Simulation summary

NaSc3Ga4Hf2N10 in R3m, no. 160, He(i); DFT (r2SCAN); binding energy for single-He insertion: -0.88 eV; partial atomic volume of a single added He atom: 3.7 Å3; change in total cell magnetisation on addition of one helium atom: 0.00 μ_B
CaPdCu4 in F-43m, no. 216, He(i); DFT (r2SCAN) (remark: in a cell of 24 atoms); binding energy for single-He insertion: -2.53 eV; partial atomic volume of a single added He atom: 12.4 Å3
Sc6Hf4C8Bi in P2/m, interstitial He; DFT (r2SCAN); binding energy for single-He insertion: -0.89 eV; partial atomic volume of a single added He atom: 2.8 Å3; change in total cell magnetisation on addition of one helium atom: -0.88 μ_B
LuPaO4 in R-3m, no. 166, He(i); DFT (r2SCAN); binding energy for single-He insertion: -0.99 eV; partial atomic volume of a single added He atom: 2.0 Å3; change in total cell magnetisation on addition of one helium atom: 0.00 μ_B
USc6C6 in R-3, no. 148, He(i); DFT (r2SCAN); binding energy for single-He insertion: -0.41 eV; partial atomic volume of a single added He atom: 1.4 Å3; change in total cell magnetisation on addition of one helium atom: 0.00 μ_B
LaCu5P3 in Cmcm, no. 63, He(i); DFT (r2SCAN); binding energy for single-He insertion: -1.86 eV; partial atomic volume of a single added He atom: 8.3 Å3; change in total cell magnetisation on addition of one helium atom: 0.00 μ_B
Zr13N15 in P-1, no. 2, He(i); DFT (r2SCAN); binding energy for single-He insertion: -0.64 eV; partial atomic volume of a single added He atom: 1.6 Å3; change in total cell magnetisation on addition of one helium atom: 0.00 μ_B
Hf10Ga3C6 in Pm, no. 6, He(i); DFT (r2SCAN); binding energy for single-He insertion: -1.08 eV; partial atomic volume of a single added He atom: 6.1 Å3; change in total cell magnetisation on addition of one helium atom: 0.68 μ_B
Sc4Zr5W2C8 in C2/m, no. 12, He(i); DFT (r2SCAN); binding energy for single-He insertion: -0.37 eV; partial atomic volume of a single added He atom: 3.1 Å3; change in total cell magnetisation on addition of one helium atom: -2.69 μ_B
alumotantite (aluminium tantalate), He(i); DFT (r2SCAN); binding energy for single-He insertion: -1.85 eV; partial atomic volume of a single added He atom: 3.2 Å3; change in total cell magnetisation on addition of one helium atom: 0.00 μ_B
Hf5Ti2N8 in Cmcm, no. 63, He(i); DFT (r2SCAN); binding energy for single-He insertion: -2.85 eV; partial atomic volume of a single added He atom: 4.0 Å3; change in total cell magnetisation on addition of one helium atom: 0.00 μ_B
CaNi9Rh3Ge2As5 in Pm, no. 6, He(i); DFT (r2SCAN) (remark: in a cell of 40 atoms); binding energy for single-He insertion: -0.42 eV; partial atomic volume of a single added He atom: 1.9 Å3
Rb2HfO3 in Cmcm, no. 63, He(i); DFT (r2SCAN) (remark: in a cell of 12 atoms); binding energy for single-He insertion: -0.52 eV; partial atomic volume of a single added He atom: 10.9 Å3
Zr6C5 in C2/m, no. 12, He(i); DFT (r2SCAN); binding energy for single-He insertion: -2.15 eV; partial atomic volume of a single added He atom: 4.0 Å3; change in total cell magnetisation on addition of one helium atom: 0.00 μ_B
Sc2Hf7N10 in P-1, no. 2, He(i); DFT (r2SCAN) (remark: in a cell of 19 atoms); binding energy for single-He insertion: -0.71 eV; partial atomic volume of a single added He atom: 1.6 Å3
NaPaO3 in Pnma, interstitial He; DFT (r2SCAN) (remark: in a cell of 20 atoms); binding energy for single-He insertion: -0.69 eV; partial atomic volume of a single added He atom: 7.6 Å3
La2LuZr4S10 in Cm, no. 8, He(i); DFT (r2SCAN); binding energy for single-He insertion: -0.49 eV; partial atomic volume of a single added He atom: 4.7 Å3; change in total cell magnetisation on addition of one helium atom: 0.00 μ_B
HfNb3O6 in R-3, no. 148, He(i); DFT (r2SCAN) (remark: in a cell of 20 atoms); binding energy for single-He insertion: -0.01 eV; partial atomic volume of a single added He atom: 0.2 Å3
Hf9C2N8 in P-1, interstitial He; DFT (r2SCAN); binding energy for single-He insertion: -0.68 eV; partial atomic volume of a single added He atom: 1.5 Å3; change in total cell magnetisation on addition of one helium atom: 0.00 μ_B
Ca3N4 in P-1, interstitial He; DFT (r2SCAN) (remark: in a cell of 28 atoms); binding energy for single-He insertion: -0.29 eV; partial atomic volume of a single added He atom: 1.7 Å3
La2CeYTi2O10 in Pm, no. 6, He(i); DFT (r2SCAN); binding energy for single-He insertion: -0.53 eV; partial atomic volume of a single added He atom: 4.4 Å3
NaZr2N3 in P63/mmc, no. 194, He(i); DFT (r2SCAN); binding energy for single-He insertion: -0.82 eV; partial atomic volume of a single added He atom: 3.3 Å3; change in total cell magnetisation on addition of one helium atom: 0.00 μ_B
EuO in Fm-3m, interstitial He; DFT (r2SCAN); binding energy for single-He insertion: -1.57 eV; partial atomic volume of a single added He atom: 6.6 Å3; change in total cell magnetisation on addition of one helium atom: 0.25 μ_B
PaPt2In in P63/mmc, no. 194, He(i); DFT (r2SCAN); binding energy for single-He insertion: -1.49 eV; partial atomic volume of a single added He atom: 2.9 Å3; change in total cell magnetisation on addition of one helium atom: 0.00 μ_B
TiRhAl5 in P4/mmm, no. 123, He(i); DFT (r2SCAN) (remark: in a cell of 14 atoms); binding energy for single-He insertion: -1.65 eV; partial atomic volume of a single added He atom: 4.5 Å3
LuTi5Pt5AuGe6 in Cm, no. 8, He(i); DFT (r2SCAN); binding energy for single-He insertion: -1.10 eV; partial atomic volume of a single added He atom: 2.9 Å3; change in total cell magnetisation on addition of one helium atom: 0.00 μ_B
Si4N5 in C2/m, interstitial He; DFT (r2SCAN); binding energy for single-He insertion: -0.22 eV; partial atomic volume of a single added He atom: 1.4 Å3; change in total cell magnetisation on addition of one helium atom: 0.00 μ_B
NiIrP6 in Pmmn, no. 59, He(i); DFT (r2SCAN); binding energy for single-He insertion: -0.13 eV; partial atomic volume of a single added He atom: 0.8 Å3; change in total cell magnetisation on addition of one helium atom: 0.01 μ_B
Sc2Hf6N9 in P-31m, no. 162, He(i); DFT (r2SCAN); binding energy for single-He insertion: -0.68 eV; partial atomic volume of a single added He atom: 1.9 Å3; change in total cell magnetisation on addition of one helium atom: 0.00 μ_B
NaPd3Si2 in Imm2, no. 44, He(i); DFT (r2SCAN) (remark: in a cell of 12 atoms); binding energy for single-He insertion: -0.84 eV; partial atomic volume of a single added He atom: 2.9 Å3
ScZr3N5 in Cm, no. 8, He(i); DFT (r2SCAN) (remark: in a cell of 18 atoms); binding energy for single-He insertion: -0.69 eV; partial atomic volume of a single added He atom: 1.8 Å3
Sr2Zr10Bi2N5 in I-4m2, no. 119, He(i); DFT (r2SCAN); binding energy for single-He insertion: -0.66 eV; partial atomic volume of a single added He atom: 4.8 Å3; change in total cell magnetisation on addition of one helium atom: 0.00 μ_B